Calculated properties

Crystal; Symmetry; System; Functional; Remark; Result; measured
ordered Hf0.5Zr0.5O2; P-4m2; neutral zirconium vacancy, 48-atom cell; r2SCAN; -; "average outward relaxation of the first-neighbor shell around the defect 0.026 angstrom; largest host-atom relaxation distance 0.229 angstrom"; -
HfGeO4; Cmmm; (1 0 0) surface, 9.7 Å film; r2SCAN; -; calculated direct band gap 1.253 eV; -
Ge4CoSi11; Cm; middle pair; PBEsol; -; calculated occupied-unoccupied gap 0.029 eV; -
CaMgSnPBr3; Pmmm; -; r2SCAN; -; formation enthalpy -1.25 eV/atom; -
ruthenium zinc boride RuZnB4; Pmm2; (1 1 0) surface, 4.9 Å film; PBE; -; workfunction 4.41 eV; -
intermetallic YPtGa3; I-4m2; neutral antisite yttrium on the platinum sublattice, 25-atom cell, from the pure elements; r2SCAN; -; energy of formation 2.60 eV; -
ordered ZnTe0.25Se0.25S0.5; P-42m; -; PBEsol+D3(BJ); -; calculated bandgap 1.26 eV; -
ordered InSe0.5S0.5; R3m; two-dimensional (2D) nanosheet, 2 layers; PBE+rVV10L; doubtful; CBM depth below vacuum 4.53 eV; -
ordered RuCl1.5Br1.5; Pm; neutral antisite bromine on the chlorine sublattice (site 5 of 6), 32-atom cell, from the pure elements; PET-MAD-S 1.6 (machine-learned potential); doubtful: it includes the strain energy of another functional's geometry; energy of formation 0.29 eV; -
SiCO4; C222_1; -; PBEsol; -; bulk modulus K 54 GPa; -
ordered WSe1.5S0.5; Cm; two-dimensional (2D) nanosheet, 1 layer; SevenNet-l3i5 (machine-learned potential); doubtful: it includes the strain energy of another functional's geometry; formation enthalpy -0.63 eV/atom; -
BN; P-6m2; oxygen substituting for nitrogen (site 1 of 2), 1 in 24; optB88-vdW; doubtful: it includes the strain energy of another functional's geometry; substitution energy E_sub 1.32 eV; -
GeSb2S4; R3m; neutral sulfur vacancy (site 1 of 4), 28-atom cell, from the pure elements; LDA; doubtful: it includes the strain energy of another functional's geometry; energy of formation 2.11 eV; -
YMn6Sn4Ge2; P6/mmm; -; PBE; -; volume per atom 16.6 Å^3/atom; -
rhombohedral LiNbO3; R3c; (11-20) surface, 5.1 Å film; PBE0@PBE; -; calculated direct band gap 6.219 eV; bulk LiNbO3 (R3c): smallest direct gap 3.8 eV (single crystal, optical absorption)
ordered PbHf0.5Ti0.5O3; P4/mmm; -; LDA; doubtful: it includes the strain energy of another functional's geometry; formation enthalpy -2.68 eV/atom; -